Simulation summary

We ran optB88-vdW//rev-vdW-DF2 on SiHCl₂ on Si-terminated C54 TiSi₂(111) with preadsorbed CH₃CH(CH₃)O (4.4 nm⁻²) (A = 1.36 nm²) (remark: the same calculation in rev-vdW-DF2 missed its lab check on clean surfaces; the surface itself rearranges; the layer rearranges into a higher form than its reference, and a lower one may exist; an adsorbed state may be short-lived; the layer has a lower arrangement that the search missed; the search may have missed a lower arrangement of the layer) and found that its formation energy (against HCl(g), SiH4(g) and H2(g)) is -1.18 eV and its change in adsorption energy from the clean surface (positive if weaker) is 1.16 eV.
When tetrakis(dimethylamido)hafnium adsorbed on a full inhibitor layer of iodoethane (bound by EtI → C2H4* + I* + ½ H2; 2.5 per nm²) on bare ruthenium(0001) (supercell area of 1.57 nm²) is calculated with optB88-vdW//r²SCAN+rVV10 (remark: not checked against measurements), the molecular adsorption energy (negative if bound) is -1.08 eV.
We ran optB88-vdW//rev-vdW-DF2 on the gas-to-solid reaction forming one NiSi₂(s) from Ni(CH₂CHCH₂)₂(g) and 6 SiH₂I₂(g), with 4 SiHI₃(g), 2 CH₃CHCH₂(g) and 3 H₂(g) as by-products (remark: this method missed its lab check, putting depositions too far uphill) and found that its electronic reaction energy is -2.85 eV, its reaction free energy with each gas at 1 bar (200 °C) is -3.72 eV, its reaction free energy with each gas at 1 bar (300 °C) is -3.91 eV and its reaction free energy with each gas at 1 bar (400 °C) is -4.12 eV.
We ran optB86b-vdW on the AbbA CbA structure of the antiparallel (AP) bilayer with SnSe₂ above GaSe (bottom-up stacking notation, uppercase anions, strained into a commensurate 1×1 cell) (remark: not checked against measurements; sensitive to the choice of valence shells) and found that its energy relative to AbbA BaC stacking is -8.63 meV per unit cell and its interlayer spacing between the facing atomic planes is 3.072 Å.
When gaseous HfCp(NMe2)3 (name: (cyclopentadienyl)tris(dimethylamido)hafnium) is calculated with binary-encounter-Bethe (BEB) theory on Hartree-Fock orbitals with an ωB97M-V threshold (remark: not checked against measurements; Hartree-Fock's electronic state may differ from DFT's), the peak total electron-impact ionization cross section is 38.2 Å² and the electron energy at the peak of the ionization cross section is 75 eV.
We ran r²SCAN-D4/SMD//B3LYP-D4 with 12 explicit outer waters on the binding of the C₃H₃N₂⁻ anion to [Fe(H₂O)₆]²⁺ yielding [Fe(C₃H₄N₂)(OH)(H₂O)₄]⁺ + H₂O in water (ligand, in any protonation state: pyrazole) (remark: the same calculation in ωB97M-V/SMD missed its lab check; the method's mean absolute error on like measurements is 1.9 log units) and found that its log10 of the binding constant at 25 °C is 10.2.
We ran ωB97X-D3(BJ) on gaseous Mg(NH2)(NEt2)⁻ (doublet, anion of: amido(diethylamido)magnesium) and found that its zero-point energy is 4.385 eV.
We ran r²SCAN-D4/SMD//B3LYP-D4 on the aqueous cleavage of the Si-O bond of SiH-O at a corner of the cage Si4O6, whose other corners bear H (a cluster model of hydrogen silsesquioxane) by water (3 additional explicit water molecules, pure water, associative mechanism) (remark: this method missed its lab check) and found that its Gibbs energy of the reactant complex relative to the separated reactants (25 °C) is 25.5 kJ/mol, its Gibbs energy of the first intermediate relative to the separated reactants (adduct, 25 °C) is 19.0 kJ/mol, its Gibbs energy of the second intermediate relative to the separated reactants (adduct, 25 °C) is 39.2 kJ/mol and its Gibbs energy of the product complex relative to the separated reactants (25 °C) is -65.1 kJ/mol.
When Er on Cd's site in zinc-blende CdS [F-43m] (in the growth that favours it most, with chemical potentials relative to the elements of -3.51 eV for Er and 0 eV for Cd) is calculated with r²SCAN with HSE06 band edges (remark: the guest's 4f shell is frozen; not checked against measurements), the formation energy with Fermi level at valence band top (charge +1) is -0.93 eV and the formation energy with Fermi level in mid gap is 0.12 eV.
We ran scalar-relativistic LDA on an isolated pair of neutral Mg and Hf atoms (lowest electronic state found, spin-unrestricted) (remark: unlike r2SCAN's) and found that its net number of unpaired spins (0.3 Å apart) is 0.00, its net number of unpaired spins (0.6 Å apart) is 0.00, its net number of unpaired spins (1.4 Å apart) is 0.00, its net number of unpaired spins (1.8 Å apart) is 2, its net number of unpaired spins (2 Å apart) is 2 and its net number of unpaired spins (2.2 Å apart) is 2.
When the gas-phase ion-pair formation e⁻ + RuCp(CO)2 → Ru(CO)2⁺ + Cp⁻ + e⁻ is calculated with ωB97M-V//ωB97X-D3(BJ) (remark: not checked against measurements), the thermochemical threshold energy at 0 K is 9.59 eV.
We ran PBEsol on HSE06 geometries on a N_{O}-Ga_{Zn} pair in monoclinic ZnGaInO₄ [P2/m] (Ga and Zn ordered in rows, charge +1, spin 1/2, on the O site with 2 Ga and 2 Zn at a mean 2.03 Å, about Cs symmetry, nucleus: Ga with 3 O at 1.86 to 1.91 Å and 1 N at 1.93 Å, part of the defect, 1.93 Å from the atom with the most spin) and found that its quadrupole coupling eQVzz/h of ⁶⁹Ga is 16.6 MHz and its net spin on the atom (in its Voronoi cell) is -0.004 electrons.
When tetragonal MoSi₂ [I4/mmm] (C11b structure, (110)[11̄1] shear at a constant hydrostatic pressure of 4 GPa, other stress components relaxed, stress and strain relative to the hydrostatic state) is calculated with r²SCAN, the strain enthalpy (at 1.4% shear strain) is 1.6 meV/atom, the strain enthalpy (at 3.5% shear strain) is 10.1 meV/atom, the strain enthalpy (at 7% shear strain) is 40.1 meV/atom, the strain enthalpy (at 10.5% shear strain) is 88.5 meV/atom, the strain enthalpy (at 14% shear strain) is 153.2 meV/atom and the strain enthalpy (at 17.5% shear strain) is 230.8 meV/atom.
We ran PBEsol ΔSCF on r²SCAN+rVV10 geometries on a surface Co atom (bonded to 9 Co, and to S of the adsorbate; 0.1 Å above the adsorbate-free surface's top heavy atom; one of 2 alike) beside intact adsorbed EtSH on clean (0001) surface of cobalt (adsorbed at a surface density of 1.19 × 10¹⁴ per cm²) (remark: its lab check passed, but had no case like this; at best metastable, as a reacted form is lower; about the mean of a spin-split line) and found that its core-level Co 2p3/2 binding-energy shift (relative to the substrate's own line) is -0.11 eV.
When Ir on Hf's site in monoclinic HfO2 [P21/c] is calculated with r²SCAN with HSE06 band edges (remark: spin-orbit coupling matters here, and is left out; less sure for a partly filled d or f shell; the host's gap may be too narrow), the transition level above valence band (+2/+1) is 1.02 eV, the transition level below conduction band (+2/+1) is 4.66 eV, the transition level above valence band (+1/0) is 1.70 eV, the transition level below conduction band (+1/0) is 3.98 eV, the transition level above valence band (0/-1) is 2.60 eV and the transition level below conduction band (0/-1) is 3.09 eV.
We ran RPBE//rev-vdW-DF2 on Si₂Cl₆(ads) → SiCl₂SiCl₃(ads) + Cl(ads) on Si-terminated NbSi₂(101̄2) and found that its energy of the transition state relative to the gas-phase reactant is 1.14 eV.
When wurtzite AlN with Ti on 8.33% of the cation sites and C on 8.33% of the anion sites (stress-free, Al₄₄Ti₄C₄N₄₄ SQS supercell, one configuration) is calculated with r²SCAN (remark: the same calculation in r2SCAN+rVV10 missed its lab check), the electromechanical coupling kt² is 8.4 %.
We ran optB88-vdW//rev-vdW-DF2 on *CH₃CH₂OH → *CH₃CHOH + *H over Cu(111) (remark: the same calculation in rev-vdW-DF2 missed its lab check) and found that its activation barrier from the adsorbed reactant is 1.41 eV and its energy of the transition state relative to the gas-phase reactant is 0.85 eV.
When O at the Ru(0001)/bilayer graphene coincidence interface (most stable interstitial site, one solute atom per 0.82 nm², matched at 13:16 surface cells, rotated by 13.9°, graphene strained by -1% and -1%) is calculated with r²SCAN+rVV10 (remark: not checked against measurements; an idealized interface, with no sites tried inside the graphene), the segregation energy from an interstitial site in bulk Ru (negative if bound) is -2.98 eV.
When the reaction O-WF5* + SiH4 → O-WHF4* + SiH3F (ligand swap with a co-reactant; following O-H* + WF6 → O-WF5* + HF; the grafted W is bonded to one O of the surface) on α-cristobalite SiO₂(101) surface with a single-silanol density of 4.9 nm⁻² (surface supercell of 1.63 nm²) is calculated with transition-state theory on ωB97M-V//r²SCAN+rVV10 (remark: not checked against measurements), the log10 of the rate constant of crossing the barrier in s⁻¹ (from the adsorbed state, 300 °C) is 0.7 and the log10 of the rate constant of crossing the barrier in s⁻¹ (from the adsorbed state, 400 °C) is 2.2.
When the bound vacancy–oxygen pair in cubic V [Im3̄m] (O in 5-fold V coordination) is calculated with r²SCAN (remark: run without spin, though r2SCAN would give the crystal moments), the vibrational energy ħω of O in the fixed host (lowest of three modes) is 58 meV, the vibrational energy ħω of O in the fixed host (middle of three modes) is 63 meV and the vibrational energy ħω of O in the fixed host (highest of three modes) is 63 meV.
When Cu impurity in cubic HfC [Fm3̄m] (chemical-potential range limited by precipitation of the pure elements or by vacancies forming spontaneously, without other compounds as competing phases) is calculated with r²SCAN (remark: this method missed its lab check), the equilibrium activation energy of diffusion by C vacancies, from its most stable site (Hf-rich) is 3.37 eV and the equilibrium activation energy of diffusion by C vacancies, from its most stable site (C-rich) is 4.82 eV.
When AlH(CH₃)Cl* dissociation to AlHCl* + CH₃* on RuAl(100)-Al is calculated with rev-vdW-DF2, the Al-C distance in the transition state (breaking bond) is 3.28 Å, the magnitude of the transition state's imaginary frequency (rigid slab) is 51 cm-1, the net Bader charge on the adsorbate in the transition state is -1.54 e and the zero-point correction to the forward barrier is -0.03 eV.
We ran RPBE//rev-vdW-DF2 on CH₃CH(CH₃)NCHCHNC(CH₃)CH₃(a) → CH₃CH(CH₃)NCHCHNC(CH₂)CH₃(a) + H(a) on NiSi(111)-Ni/Si (remark: not checked against measurements; the surface itself rearranges) and found that its reaction energy (each species adsorbed separately) is -0.84 eV.
When an O atom (bonded to 1 In, 1 Ga and 1 Zn; 2.83 Å from the defect) at interstitial H (charge -1; as H on metal; nearest metals Zn at 1.7 Å, In at 2.0 Å, In at 2.8 Å, In at 3.0 Å and Zn at 3.1 Å) in a-In–Ga–Zn–O with cation ratio In:Ga:Zn = 5:1:6 is calculated with HSE06 on r²SCAN geometries (remark: such values missed their lab check; a learned potential made the glass; usually not the lowest form at this charge), the quadrupole coupling C_Q of ¹⁷O is -3.55 MHz.
We ran r²SCAN on an O atom (neighbours In at 2.04 Å (which has 5 O), In at 2.13 Å (6 O), In at 2.14 Å (6 O), Ga at 2.34 Å (4 O); 2.54 Å from the defect) at an O vacancy holding two H (charge 0; as two H on metals; the missing O was bonded to 1 In and 2 Ga; nearest metals Ga at 1.9 Å, Ga at 2.0 Å, In at 2.3 Å, In at 3.2 Å and Ga at 3.2 Å) in amorphous oxide of In and Ga in the atomic ratio 3:1 (remark: such values missed their lab check; a learned potential made the glass) and found that its quadrupole coupling C_Q of ¹⁷O is 2.22 MHz and its field-gradient asymmetry η is 0.34.
When the reaction TiBr4(g) + 3/2 SiH4(g) → TiSi(s) + 1/2 SiBr2(g) + 3/2 H2(g) + 3 HBr(g) is calculated with RPBE//rev-vdW-DF2 (remark: this method missed its lab check, putting depositions too far uphill), the electronic reaction energy is 3.20 eV, the reaction free energy with each gas at 1 bar (200 °C) is 1.63 eV, the reaction free energy with each gas at 1 bar (300 °C) is 1.33 eV and the reaction free energy with each gas at 1 bar (400 °C) is 1.03 eV.
We ran optB88-vdW//rev-vdW-DF2 on the reaction CH2N* → HCN* + H* on Ir(111) (remark: the same calculation in rev-vdW-DF2 missed its lab check; the saddle is mainly another motion than the bond's breaking) and found that its activation barrier from the adsorbed reactant is 1.06 eV.
We ran ωB97M-V//r²SCAN+rVV10 on the reaction RuCpEt(CO)2 → Ru(C5H5)(CO)2* + Et* (RuCpEt(CO)2 = dicarbonyl(cyclopentadienyl)(ethyl)ruthenium) on amorphous WO₃ surface bearing 4.1 OH groups per square nanometer, a model of the native oxide on W metal (supercell area of 1.46 nm²) (remark: r2SCAN+rVV10 missed its lab check on barriers; from a constrained structure, not a true saddle; one patch of a glass that a learned potential made) and found that its transition-state energy (relative to the separated reactants) is 0.20 eV.
We ran HISS on a V_{Si}-Ga_{Si} pair in zinc-blende SiGe (atomically ordered alloy, net magnetization 0 μB/cell (q = +1), 1 μB/cell (q = 0)) (remark: the same atoms are lower as another defect; such values missed their lab check) and found that its emission width at 0 K (electron capture at charge +1) is 0.10 eV and its emission width at 0 K (hole capture at charge 0) is 0.08 eV.
When gaseous TeF5 (name: tellurium pentafluoride) is calculated with ωB97M-V//ωB97X-D3(BJ), the adiabatic electron affinity is 5.28 eV.
We ran harmonic transition-state theory on rev-vdW-DF2 on the dissociation step Al(N(CH₃)₂)Cl_ads → Al(N(CH₃)₂)_ads + Cl_ads at the Al/Ni-terminated (110) face of NiAl (remark: this method missed its lab check on barriers) and found that its log10 of the forward rate constant in s⁻¹ (200 °C) is 3.4, its log10 of the forward rate constant in s⁻¹ (300 °C) is 5.3, its log10 of the forward rate constant in s⁻¹ (400 °C) is 6.6 and its log10 of the backward rate constant in s⁻¹ (300 °C, per site at unit coverages) is 12.3.